{"compound": "Sn2SiC", "space_group": "Cm", "method": "r²SCAN+rVV10", "remark": "doubtful: it includes the strain energy of another functional's geometry", "enthalpy of formation [eV per atom]": 0.6}
{"compound": "Ba₂YInSe₅", "space_group": "Cmc2₁, No. 36", "system": "-0.5% equibiaxial strain in (001)", "method": "PBEsol", "hole eff. mass (directional harmonic avg.) [m0]": 0.432, "strain energy per atom [meV per atom]": 0.310, "mean in-plane stress (negative in compression) [GPa]": -0.315}
{"compound": "MgZnO₂", "space_group": "R3m, No. 160", "system": "-1.6% equibiaxial strain in (0001)", "method": "rigid-ion Morse (force field)", "V/N [Å^3/atom]": 12}
{"compound": "Nb₂Mo₂S₇Se", "space_group": "P3m1, No. 156", "method": "GFN1-xTB (tight binding)", "remark": "without LO-TO splitting", "maximum zone-center phonon frequency (no LO-TO splitting) [1/cm]": 396}
{"compound": "LiBiBr₄", "space_group": "R-3m, No. 166", "method": "vdW-DF-C09", "softest optical mode frequency at q = 0 (negative if unstable) [1/cm]": 20.80}
{"compound": "Cs₃IBr₂", "space_group": "P-6m2, No. 187", "method": "PBEsol+D3(BJ)", "computed E_g^dir [eV]": 3.818}
{"compound": "GaAl₂BAs₄", "space_group": "Cm, No. 8", "system": "+1.6% [100] uniaxial strain", "method": "r2SCAN", "hole eff. mass (directional harmonic avg.) [m0]": 0.224, "strain energy per atom [meV per atom]": 2.190, "uniaxial stress (tension positive) [GPa]": 2.142}
{"compound": "PdPtCo₂O₄", "space_group": "C2/m, No. 12", "method": "LDA", "V/N [Å^3/atom]": 10}